Computed values

Compound, System, Method, Remark, Result
NH2/NH-terminated β-Si3N4(0001) with 6.0 NH2 nm⁻² and 6.0 NH nm⁻², "surface N atom (bonded to 2 H and Si, and to Hf of the adsorbate; 0.1 Å above the adsorbate-free surface's top heavy atom) beside the adsorbed product of the step N-Hf(NH2)(NEtMe)2* + NH3 → N-Hf(NH2)2(NEtMe)* + HNEtMe (earlier: Hf(NEtMe)4 binds at N-H and loses NEtMe as HNEtMe, then NH3 replaces the grafted group's NEtMe with NH2, releasing HNEtMe), coverage 0.67 per nm²", r2SCAN+rVV10, the product may have lower forms, minimum N–H bond length 1.01 Å; distance from N to its farthest bonded H neighbor 1.02 Å; N–Si bond length 1.76 Å; nitrogen–hafnium bond distance to the adsorbate 2.59 Å
"NH2/H-terminated AlN(10-10) (one NH2 on each top-layer Al, one H on each top-layer N)", "surface N atom (bonded to 3 H and Al; donating an H bond to Cl, donating an H bond to N; 0.1 Å above the adsorbate-free surface's top heavy atom) beside reacted HCl (split into Cl (with no bond to the surface) and H (on N)), coverage 1.08 per nm²", r2SCAN+rVV10, other products may be lower, minimum N–H bond length 1.02 Å; distance from N to its farthest bonded H neighbor 1.05 Å; N–Al bond length 1.93 Å; r(H···N) as hydrogen-bond donor 1.90 Å; r(H···Cl) as hydrogen-bond donor 2.06 Å